Calculated properties

crystal; case; functional; remark; result
NH3-assisted hydrolysis of the Si–H bond in SiH3-H in aqueous solution; 3 additional explicit water molecules, 1 M etchant, associative mechanism; PBE0-D3(BJ)/SMD//B3LYP-D4; "this method missed its lab check; the change with temperature is unreliable; rough, as its top isn't a saddle"; log10(k_Eyring/s⁻¹) per bond at 80 °C with 1 mol/L etchant -1.5
water-induced Si–F scission in Si(OH)3-F under aqueous conditions; 6 additional explicit water molecules, pure water, associative mechanism; r2SCAN-D4/SMD//B3LYP-D4; "this method missed its lab check; the change with temperature is unreliable"; "log10 k (Eyring, per bond, k in s⁻¹, 80 °C, pure water) 3.1; log10 k (Eyring, per bond, k in s⁻¹, 160 °C, pure water) 2.9"
F⁻-mediated splitting of Ge(SiH3)(OH)F-SiH3 (SiGe model cluster) at its Ge–Si bond under aqueous conditions; 3 additional explicit water molecules, 1 M etchant, associative mechanism; PBE0-D3(BJ)/SMD//B3LYP-D4; "this method missed its lab check; the change with temperature is unreliable; B3LYP-D4 and ωB97M-V disagree, so the saddle may be misplaced; ωB97M-V's barriers for Ge and SiGe are far above those from measured etch rates"; log10(k_Eyring/s⁻¹) per bond at 80 °C with 1 mol/L etchant -8.6
the aqueous cleavage of the Ge-O bond of Ge(OH)3-OGe(OH)3 (a cluster model of GeO2) by HF2⁻; 4 further explicit waters, etchant at 1 mol/L, associative path; ωB97M-V/C-PCM//B3LYP-D4; "this method missed its lab check; the change with temperature is unreliable"; log10(k_Eyring/s⁻¹) per bond at 80 °C with 1 mol/L etchant 8.0
reaction of ClO⁻ with Si(OH)F-Si in aqueous solution (Si-Si bond oxidation, (100)-like edge of a Si10 cage cluster capped with H); 3 extra explicit H2O, [etchant] = 1 M, multistep oxidation pathway; ωB97M-V/C-PCM//B3LYP-D4; "this method missed its lab check; the change with temperature is unreliable; rough, as its top isn't a saddle; only the oxidant's O transfer was searched, and its Cl transfer may be much faster"; log10(k_Eyring/s⁻¹) per bond at 80 °C with 1 mol/L etchant 7.8
Si–H bond of the SiGe model cluster Si(GeH3)3–H oxidized by aqueous H2O2 in the presence of HF; concerted oxidation pathway, 3 extra explicit waters, 1 mol L⁻¹ pre-associated etchant; LC-ωPBE-D3(BJ)/SMD//B3LYP-D4; "this method missed its lab check; the change with temperature is unreliable"; lg(k/s⁻¹) per bond from Eyring theory at 80 °C and c(preassociated etchant) = 1 mol/L -12.9
aqueous-phase oxidation of SiHF2-SiH3 (a model cluster for silicon) by ClO⁻ at the Si-Si bond; 3 extra explicit H2O, [etchant] = 1 M, multistep oxidation pathway; PBE0-D3(BJ)/SMD//B3LYP-D4; "this method missed its lab check; the change with temperature is unreliable; another path, with a much lower barrier, may be taken instead; a deeper minimum may come first, from which it would be higher; rough, as its top isn't a saddle; only the oxidant's O transfer was searched, and its Cl transfer may be much faster"; log10(k_Eyring/s⁻¹) per bond at 80 °C with 1 mol/L etchant 5.6
the aqueous cleavage of the Ge-Si bond of Ge(SiH3)(OH)2-SiH3 (a cluster model of SiGe) by water; 4 further explicit waters, in pure water, associative path; LC-ωPBE-D3(BJ)/SMD//B3LYP-D4; "this method missed its lab check; the change with temperature is unreliable; ωB97M-V's barriers for Ge and SiGe are far above those from measured etch rates"; "log10 k (Eyring, per bond, k in s⁻¹, 80 °C, pure water) -13.0; log10 k (Eyring, per bond, k in s⁻¹, 160 °C, pure water) -10.1"
water-induced Ge–N bond breaking at an oxidized germanium nitride surface under aqueous conditions (cluster model: GeF3-NH2); 3 additional explicit water molecules, pure water, associative mechanism; LC-ωPBE-D3(BJ)/SMD//B3LYP-D4; "this method missed its lab check; the change with temperature is unreliable"; "log10 k (Eyring, per bond, k in s⁻¹, 80 °C, pure water) 0.9; log10 k (Eyring, per bond, k in s⁻¹, 160 °C, pure water) 3.1"
Si-Ge bond oxidation by H2O2 + NH3 in water (SiGe, cluster model Si(OH)3-GeH3); stepwise oxidation by 1 molar preassociated etchant with 3 added explicit waters; ωB97M-V/C-PCM//B3LYP-D4; "this method missed its lab check; the change with temperature is unreliable; ωB97M-V's barriers for Ge and SiGe are far above those from measured etch rates"; lg(k/s⁻¹) per bond from Eyring theory at 80 °C and c(preassociated etchant) = 1 mol/L 2.6
H3PO4-facilitated splitting of the Si–N linkage of SiF3-NHSi(NH2)3 (a molecular model of silicon nitride) by water in aqueous media; 3 additional explicit water molecules, 1 M etchant, associative mechanism; r2SCAN-D4/SMD//B3LYP-D4; "this method missed its lab check; the change with temperature is unreliable; ωB97M-V's Si-N barriers are far below those from measured etch rates"; "log10(k_Eyring/s⁻¹) per bond at 80 °C with 1 mol/L etchant 10.4; log10(k_Eyring/s⁻¹) per bond at 160 °C with 1 mol/L etchant 9.4"
the aqueous cleavage of the Ge-Si bond of GeH2(SiH3)-SiH3 (a cluster model of SiGe) by HF2⁻; 4 further explicit waters, etchant at 1 mol/L, direct path with no adduct; r2SCAN-D4/SMD//B3LYP-D4; "this method missed its lab check; the change with temperature is unreliable; ωB97M-V's barriers for Ge and SiGe are far above those from measured etch rates"; log10(k_Eyring/s⁻¹) per bond at 80 °C with 1 mol/L etchant -11.0
the aqueous cleavage of the Si-Sb bond of Si(OH)3-SbH2 (a cluster model of antimony-doped silicon) by water; 3 further explicit waters, in pure water, associative path; LC-ωPBE-D3(BJ)/SMD//B3LYP-D4; "this method missed its lab check; the change with temperature is unreliable"; "log10 k (Eyring, per bond, k in s⁻¹, 80 °C, pure water) 1.4; log10 k (Eyring, per bond, k in s⁻¹, 160 °C, pure water) 2.0"
F⁻-mediated splitting of VO(OH)2-OVO(OH)2 (V2O5 model cluster) at its V–O bond under aqueous conditions; with 3 extra explicit water molecules and 1 M etchant, route where the new group first attaches to the metal; LC-ωPBE-D3(BJ)/SMD//B3LYP-D4; "this method missed its lab check; the vibrations don't confirm a saddle; the metal has fewer neighbors than in many solids, so may react far more easily than its film; the metal may hold too few waters; ωB97M-V's barriers on metals are below measured ones; forms with a further bridge, which can be much lower, were left out"; log10(k_Eyring/s⁻¹) per bond at 25 °C with 1 mol/L etchant 5.7
reaction of H3O⁺(aq) with the InSb model cluster In(OH)2(H2O)-SbH2 that hydrolyzes the In–Sb bond; hydrolysis reaction, 3 additional explicit waters, etchant concentration 1 mol/L; ωB97M-V/SMD//B3LYP-D4; "this method missed its lab check; the metal has fewer neighbors than in many solids, so may react far more easily than its film; the metal may hold too few waters; ωB97M-V's barriers on metals are below measured ones"; log10(k_Eyring/s⁻¹) per bond at 25 °C with 1 mol/L etchant -10.6
the aqueous cleavage of the Si-C bond of SiF3-C≡CH (a cluster model of a low-k film, as made or after a plasma) by OH⁻; 3 further explicit waters, etchant at 1 mol/L, associative path; ωB97M-V/C-PCM//B3LYP-D4; "this method missed its lab check; the change with temperature is unreliable"; log10(k_Eyring/s⁻¹) per bond at 80 °C with 1 mol/L etchant 0.5
the aqueous oxidation of the Si-Si bond of SiH2-SiH2 in the ring SiH2(SiH2)4 (a cluster model of amorphous silicon) by peracetic acid; 3 further explicit waters, etchant at 1 mol/L, multistep oxidation; PBE0-D3(BJ)/SMD//B3LYP-D4; "this method missed its lab check; the change with temperature is unreliable"; log10(k_Eyring/s⁻¹) per bond at 80 °C with 1 mol/L etchant -3.3
the aqueous cleavage of the Si-H bond of SiH2(GeH3)-H (a cluster model of SiGe) by acid hydrolysis with H3O⁺; 3 further explicit waters, etchant at 1 mol/L, direct path with no adduct; PBE0-D3(BJ)/SMD//B3LYP-D4; "this method missed its lab check; the change with temperature is unreliable; probably too high, as the hydronium must stay beside the bond"; "log10(k_Eyring/s⁻¹) per bond at 80 °C with 1 mol/L etchant -7.2; log10(k_Eyring/s⁻¹) per bond at 160 °C with 1 mol/L etchant -5.1"
breaking of the Si-Ge bond in a cluster model of SiGe, SiH(GeH3)F-GeH3, on reaction with OH⁻ in the aqueous phase; 3 additional explicit water molecules, 1 M etchant, associative mechanism; PBE0-D3(BJ)/SMD//B3LYP-D4; "this method missed its lab check; the change with temperature is unreliable; ωB97M-V's barriers for Ge and SiGe are far above those from measured etch rates"; log10(k_Eyring/s⁻¹) per bond at 80 °C with 1 mol/L etchant 6.2
breaking of the In-N bond in a cluster model of InN, In(OH)F(H2O)-NHIn(OH)2(H2O), on reaction with OH⁻ in the aqueous phase; hydrolysis reaction, 3 additional explicit waters, etchant concentration 1 mol/L; PBE0-D3(BJ)/SMD//B3LYP-D4; "this method missed its lab check; the change with temperature is unreliable; the metal has fewer neighbors than in many solids, so may react far more easily than its film; the metal may hold too few waters; ωB97M-V's barriers on metals are below measured ones; forms with a further bridge, which can be much lower, were left out"; log10(k_Eyring/s⁻¹) per bond at 80 °C with 1 mol/L etchant 4.7
Si-Cl bond cleavage in Si(SiH3)3-Cl (cluster model of halogen-etched Si) by aqueous OH⁻; explicit solvation by 3 extra waters, 1 molar etchant, direct channel, not via an adduct; LC-ωPBE-D3(BJ)/SMD//B3LYP-D4; "this method missed its lab check; the change with temperature is unreliable"; log10(k_Eyring/s⁻¹) per bond at 80 °C with 1 mol/L etchant 5.5
Si–N bond rupture upon HF attack on the silicon nitride model compound SiF3-N(SiH3)2 in aqueous media; 1 additional explicit water molecule(s), etchant 1 mol/L, associative pathway; r2SCAN-D4/SMD//B3LYP-D4; "this method missed its lab check; the change with temperature is unreliable; ωB97M-V's Si-N barriers are far below those from measured etch rates"; log10(k_Eyring/s⁻¹) per bond at 80 °C with 1 mol/L etchant 3.1
F⁻-mediated splitting of TaO(OH)2-OTaO(OH)2 (Ta2O5 model cluster) at its Ta–O bond under aqueous conditions; with 4 extra explicit water molecules and 1 M etchant, route where the new group first attaches to the metal; LC-ωPBE-D3(BJ)/SMD//B3LYP-D4; "this method missed its lab check; the change with temperature is unreliable; the metal has fewer neighbors than in many solids, so may react far more easily than its film; the metal may hold too few waters; ωB97M-V's barriers on metals are below measured ones; forms with a further bridge, which can be much lower, were left out"; log10(k_Eyring/s⁻¹) per bond at 80 °C with 1 mol/L etchant 4.1
hydrolysis of the Ge–O bond of Ge(OH)3-OSiH3 (a cluster model of SiGe oxide) in aqueous solution; 6 additional explicit water molecules, pure water, associative mechanism; ωB97M-V/C-PCM//B3LYP-D4; "this method missed its lab check; the change with temperature is unreliable"; "log10 k (Eyring, per bond, k in s⁻¹, 80 °C, pure water) 4.6; log10 k (Eyring, per bond, k in s⁻¹, 160 °C, pure water) 4.0"